Simulation summary

compound	system	theory	remark	q(EF = E_VBM), Si0.5Ge0.5 [e]	lowest-energy charge state with the Fermi level at the Si0.5Ge0.5 CBM [e]
interstitial H near the SiO2/Si0.5Ge0.5(001) interface, with Si0.5Ge0.5 strained to match Si	0.6 Å into the amorphous SiO2 from interface 1, bonded to 1 Si at charge +1, bonded to 1 Si at charge -1	HSE	one site in one model; shallow levels aren't counted; includes a wider rearrangement of the stack; its rebonding leaves an atom further out short of a bond	1	-1
Ge vacancy with added 3 H near the interface of pseudomorphic Si0.5Ge0.5 on Si(001)	3.5 Å into the Si0.5Ge0.5 from interface 1	r²SCAN	one site in one model; shallow levels aren't counted	0.00	-1